With WC, we obtain for InGa3B4O12 (space group R32) ((0001) plane strained biaxially by -2.4%) a computed band gap of 2.45 eV.

With PBE, we obtain for Co2Ni2GeSi3 (space group Pm) ([001] axis strained uniaxially by -2%) a computed band gap of 0.00 eV.

With LDA, we obtain for TaNbO5 (space group P2/m) a computed band gap of 2.52 eV.

With PBE+D3(BJ), we obtain for Sn2SiGeO8 (space group Pmmm) (+1% biaxial strain in the (001) plane, other dimensions held) a computed band gap of 0.91 eV.

Calculations on an isolated sheet of antimony selenide with HSE06@PBE yield a computed band gap of 1.30 eV.

With LDA, we obtain for PtNi5 (space group P2/m) a computed band gap of 0.00 eV.

With PBEsol, we obtain for B2 PdAl (space group Pm-3m) ((110) plane strained biaxially by +0.5%) a computed band gap of 0.00 eV.

With r2SCAN0, we obtain for RbLiSO (space group P3m1) a computed band gap of 2.93 eV.